Calculated properties

compound & case & functional & remark & result \\
\hline
clean β-Si$_3$N$_4$(0001) slab & C atom (bonded to N and 3 C; C-N 1.51 Å, C-C 1.52 to 1.53 Å) of intact adsorbed SiH2(NHtBu)2, θ = 0.67 nm⁻² & r2SCAN ΔSCF on r2SCAN+rVV10 geometries & not checked against measurements; the surface is metastable, as it has a lower form; partly dissociated, with a bond stretched by over 18%; at best metastable, as a reacted form is lower & core-level C 1s binding-energy shift (relative to C bonded to N and 3 C in gaseous SiH2(NHtBu)2) 0.20 eV; initial-state part of the C 1s shift (relative to C bonded to N and 3 C in gaseous SiH2(NHtBu)2) 1.24 eV; final-state (screening) part of the C 1s shift (relative to C bonded to N and 3 C in gaseous SiH2(NHtBu)2) -1.04 eV \\
amorphous GeSe2 & one Kr atom, at one cell's lowest site, centred 3.33 Å from the nearest atom of the undisturbed glass, closest contact Kr to Se 3.52 Å & r2SCAN+rVV10 & not checked against measurements; a learned potential made the glass & E(host + dissolved gas) − E(host) − E(free gas) -0.16 eV; zero-point vibrational energy (ZPVE) correction to the solution energy 0.01 eV \\
gaseous ZrEt & name: ethylzirconium & G0W0@ωB97X-D3(BJ)//ωB97X-D3(BJ) & not checked against measurements; a ground state's spin is unsure & negative of the energy of occupied level 7 relative to vacuum, counted from the highest, degenerate levels grouped 14.5 eV; negative of the energy of occupied level 8 relative to vacuum, counted from the highest, degenerate levels grouped 15.2 eV; negative of the energy of occupied level 9 relative to vacuum, counted from the highest, degenerate levels grouped 19.9 eV; negative of the energy of occupied level 10 relative to vacuum, counted from the highest, degenerate levels grouped 23.8 eV; negative of the energy of occupied level 11 relative to vacuum, counted from the highest, degenerate levels grouped 36.8 eV; negative of the energy of occupied level 12 relative to vacuum, counted from the highest, degenerate levels grouped 37.7 eV \\
cubic Y$_2$O$_3$ & complex formed by interstitial hydrogen and zirconium at the yttrium position, 0 charge state, on the 6-fold coordinated Y site (Y–O = 2.28 Å) & r2SCAN & such values missed their lab check & initial-state O 1s core-level binding energy shift relative to the pristine crystal for an atom 3.6 Å from the defect center 0.36 eV; initial-state O 1s core-level binding energy shift relative to the pristine crystal for an atom 3.8 Å from the defect center -0.18 eV; initial-state O 1s core-level binding energy shift relative to the pristine crystal for an atom 4.1 Å from the defect center -0.22 eV; initial-state O 1s core-level binding energy shift relative to the pristine crystal for an atom 4.2 Å from the defect center 0.37 eV \\
reaction Ti(N(CH3)2)3(Cp)* → Ti(N(CH3)2)3* + (Cp)* on Si-terminated C54-TiSi2(111) precovered with 13.2 H per nm² & slab cell with a surface area of 1.82 nm² & RPBE//rev-vdW-DF2 & the surface itself rearranges; counts from the reactant's rearranged layer; the top may be too high, as its layer is in a higher form than the reactant's; the search may have missed a lower arrangement of the layer; may include a further rebuilding of the surface; it binds differently on the clean surface & TS energy shift, covered minus clean surface, gas-referenced 0.72 eV \\
Ni(111) (clean surface) & C atom (in C2H6N; bonded to 3 H and N; one of 2 alike) of the adsorbed product of the step Ti(NMe2)4 → Ti(NMe2)3* + NMe2*, θ = 1.20 nm⁻² & r2SCAN ΔSCF on r2SCAN+rVV10 geometries & its lab check passed, but had no case like this; the product may have lower forms & C 1s core-level binding energy relative to E$_F$ (calibrated against one experimental peak) 285.06 eV \\
amorphous In-Ga-Zn oxide (In:Ga:Zn = 1:3:6) & O atom (bonded to 1 Ga and 2 Zn; 1.96 Å from the defect) at interstitial H (charge -1; as a hydroxyl; nearest metals Zn at 2.2 Å, Zn at 2.4 Å, Ga at 2.4 Å, Zn at 2.7 Å and Zn at 2.8 Å) & HSE06 on r2SCAN geometries & such values missed their lab check; a learned potential made the glass; metals trap two of the electrons, and in HSE06 such forms are almost never as stable as charge +1; includes a lasting rearrangement of the glass & ¹⁷O quadrupole coupling constant (C_Q) -3.77 MHz \\
gas-phase ion-pair formation e⁻ + TeCl(NEt2) → TeCl⁻ + NEt2⁺ (rearranged) + e⁻ & - & ωB97M-V//ωB97X-D3(BJ) & not checked against measurements & thermodynamic energy threshold E$_{thr}$ at 0 K 4.70 eV \\
rutile SnO$_2$ & vanadium at the tin position, total spin moment of 1 μB in the 0 charge state and 2 μB in the -1 charge state & HISS & such values missed their lab check & vertical transition energy for radiative electron capture, initial charge state 0 0.16 eV; vertical defect-to-conduction-band transition energy, initial charge -1 2.15 eV; vertical optical emission energy, defect to valence band, charge -1 before capture 1.90 eV; E$_{abs}$ for hole photoemission to the valence band from q = 0 (vertical) 3.89 eV \\
rutile (TiO$_2$) & tantalum at the titanium position, charge 0, spin 1/2, about C2v symmetry, nucleus: Ti with 6 O at 1.93 to 2.00 Å, 3.56 Å from the atom with the most spin, mean of 2 alike & HSE06 & hardly checked against measurements for such a metal; the defect's images may have set the spin's place; the orbital term is left out, and may be large & ⁴⁷Ti anisotropic hyperfine coupling b (A∥ = a + 2b) -0.40 MHz \\
gaseous RhCp(NMe3) & name: (cyclopentadienyl)(trimethylamine)rhodium & G0W0@ωB97X-D3(BJ)//ωB97X-D3(BJ) & not checked against measurements & negative of the energy of occupied level 7 relative to vacuum, counted from the highest, degenerate levels grouped 8.4 eV; negative of the energy of occupied level 8 relative to vacuum, counted from the highest, degenerate levels grouped 9.1 eV; negative of the energy of occupied level 9 relative to vacuum, counted from the highest, degenerate levels grouped 9.6 eV; negative of the energy of occupied level 10 relative to vacuum, counted from the highest, degenerate levels grouped 10.7 eV; negative of the energy of occupied level 11 relative to vacuum, counted from the highest, degenerate levels grouped 11.0 eV; negative of the energy of occupied level 12 relative to vacuum, counted from the highest, degenerate levels grouped 12.3 eV \\
fluorinated wurtzite ZnO(10-10), with 11.9 F per nm² & band of the antisymmetric Zn-F stretch of F bonded to two Zn (mixed with the antisymmetric Zn-O stretch of O bonded to four Zn; antisymmetric Zn-F stretch of F bonded to three Zn; 9 modes per cell), 1.3 nm² cell & r2SCAN+rVV10 & not checked against measurements & infrared intensity I$_⊥$ (per cell, field perpendicular to the surface plane) 4.7 km/mol \\